Calculated properties

r²SCAN+rVV10 with HSE06 band edges gives the Fm-3m ZrO2(111)/P6_3/mmc Sc2O2S(0001) heterojunction a valence offset (film less substrate) of -1.28 eV and a conduction offset (film less substrate) of 0.474 eV.
r²SCAN+rVV10 with HSE06 band edges gives the I4_1/amd LuPO4(100)/R-3m KHoS2(0001) heterojunction (remark: 4f levels left out) a valence offset (film less substrate) of -6.12 eV and a conduction offset (film less substrate) of -1.01 eV.
DFT-r2SCAN predicts that tetragonal BeGa2SnP4 (space group I-4, No. 82) has a computed least direct gap of 1.71 eV.
r²SCAN+rVV10 predicts that a Fm-3m Rb2TeCl6(111)/P2_1/m V2O5(001) junction has a work of separation of 0.223 J/m², a shortest distance across of 2.99 Å and an interface dipole of -1.20 eV.
r²SCAN+rVV10 gives a R-3c AlF3(01-12)/P3_121 BeF2(10-10) junction a work of separation of 2.15 J/m², a shortest distance across of 1.55 Å and an interface dipole of 1.20 eV.
HSE06 + SOC predicts that the AlSb0.25As0.75/AlSb0.5As0.5 interface on AlSb0.5As0.5(001) has an electron barrier from the first layer into the second of 0.202 eV, a hole barrier from the first layer into the second of -0.0961 eV, a computed first layer's gap of 1.46 eV and a computed second layer's gap of 1.57 eV.
DFT-r2SCAN gives LaYScAlO6 (space group P21) a volume of 11.7 Å³ per atom.
r²SCAN+rVV10 gives an I4_1/a SrMoO4(001)/P4/nmm WO3(001) junction a work of separation of 0.651 J/m², a shortest distance across of 2.23 Å and an interface dipole of -0.528 eV.
r²SCAN+rVV10 predicts that a P6_3mc ZnO(10-10)/F-43m BeS(110) junction has a work of separation of 0.970 J/m², a shortest distance across of 1.53 Å and an interface dipole of -0.515 eV.
r²SCAN+rVV10 with HSE06 band edges gives Fm-3m NaBr(110) on P4/mmm K2PtCl4(201) a valence offset (film less substrate) of -0.852 eV and a conduction offset (film less substrate) of 1.41 eV.
a dielectric-dependent hybrid + SOC gives the NaSbO3/NaNbO3 interface on SrTiO3(001) (remark: this method failed a lab check: barrier for electrons) an electron barrier from the first layer into the second of 0.750 eV.
DFT-HSE06 gives tetragonal Sr2CaCd2Sb2F4 (space group I4/mmm, No. 139) a computed least direct gap of 1.78 eV and a computed band gap with spin-orbit coupling of 1.44 eV.
r²SCAN+rVV10 predicts that a Fm-3m TiN(100)/P-4m2 AlInAs2(001) [zincblende (100)] junction has a shortest distance across of 2.52 Å and an interface dipole of -1.40 eV.
DFT-r2SCAN predicts that the (001) face of tetragonal NaCuTa2O6 (space group P4_2/nmc, No. 137) has a surface energy of 1.26 J/m².
r²SCAN+rVV10 with HSE06 band edges gives the R-3c Cr2O3(01-12)/R-3c Ga2O3(01-12) heterojunction, lattice match 2 a valence offset (film less substrate) of 0.782 eV and a conduction offset (film less substrate) of 0.692 eV.
r²SCAN+rVV10 predicts that a Pmmn Cu3Al(100)/Fm-3m CaF2(111) junction has a shortest distance across of 1.89 Å and an interface dipole of 1.51 eV.
DFT-r2SCAN predicts that cubic Gd3ZrO (space group Pm-3m, No. 221) has a formation energy of -1.12 eV per atom.
r²SCAN with HSE06 band edges gives the NbC/InGaAs2(110) contact (remark: this method failed a lab check: a barrier's change between two contacts on one III–V crystal; this method failed a lab check: a barrier's change between two nitrides or other such compounds on Si or Ge) an electron barrier of -0.247 eV and a hole barrier of 0.766 eV.
r²SCAN+rVV10 with HSE06 band edges predicts that P-31m Li2ZrF6(10-10) on I41/a CaMoO4(101) has a valence offset (film less substrate) of -3.42 eV and a conduction offset (film less substrate) of 0.748 eV.
r²SCAN+rVV10 gives a P4_2/mnm MgF2(110)/Cmcm NaAlF4(010) junction a work of separation of 0.264 J/m², a shortest distance across of 2.36 Å and an interface dipole of 0.0876 eV.
r²SCAN+rVV10 with HSE06 band edges gives the Zr(0001)–1L-ZrNCl interface (remark: the sheet didn't stay whole; this method failed a lab check: a barrier's change between two contacts, against spectra) an electron barrier of -0.303 eV and a hole barrier of 3.18 eV.
r²SCAN+rVV10 predicts that P42/mnm MoO2(001) on Fm-3m CaO(100) (remark: this method failed a lab check: work of separation) has a work of separation of 1.52 J/m².
r²SCAN+rVV10 gives a P4_2/mnm MgF2(110)/Pnma Ca2GeO4(101) junction, lattice match 2 a work of separation of 0.941 J/m², a shortest distance across of 1.94 Å and an interface dipole of 1.54 eV.
r²SCAN+rVV10 with HSE06 band edges gives R3m BaTiO3(11-20) on P42/nmc Zn3P2(100) a valence offset (film less substrate) of -3.35 eV and a conduction offset (film less substrate) of -0.854 eV.
r²SCAN+rVV10 with HSE06 band edges predicts that the R-3 CaSnF6(01-12)/6H SiC(0001)A heterojunction, lattice match 2 has a valence offset (film less substrate) of -5.33 eV and a conduction offset (film less substrate) of -0.275 eV.
r²SCAN+rVV10 predicts that a Pm-3m KZnF3(100)/F-43m GaAs(100) junction, lattice match 2 has a work of separation of 0.881 J/m², a shortest distance across of 1.94 Å and an interface dipole of 0.207 eV.
r²SCAN+rVV10 predicts that an Im-3m W(110)/F-43m ZnS(110) junction has a shortest distance across of 2.43 Å and an interface dipole of 1.01 eV.
r²SCAN+rVV10 gives P42/nmc ZrO2(101) on P63/mmc WS2(0001) a work of separation of 0.349 J/m², a shortest distance across of 2.91 Å and an interface dipole of 0.0139 eV.
HSE06 + SOC gives the Ga0.5625In0.4375As/Al0.5In0.5As interface on Al0.5In0.5As(001) an electron barrier from the first layer into the second of 0.498 eV, a hole barrier from the first layer into the second of 0.302 eV, a computed first layer's gap of 0.645 eV and a computed second layer's gap of 1.44 eV.
r²SCAN+rVV10 with HSE06 band edges predicts that the Fm-3m LiCl(100)/P-6m2 InSe(0001) heterojunction has a valence offset (film less substrate) of -2.30 eV and a conduction offset (film less substrate) of 4.49 eV.
DFT-r2SCAN predicts that Ta5(NH2)N8 (space group C2/m) has an energy given off on taking up solid Cu of 0.00 eV per Cu atom and a mass that the first step takes up as Cu of 0.0 %.
r²SCAN+rVV10 predicts that a Pm-3m ScPt3(100)/F-43m ZnTe(100) junction has a shortest distance across of 2.49 Å and an interface dipole of -0.625 eV.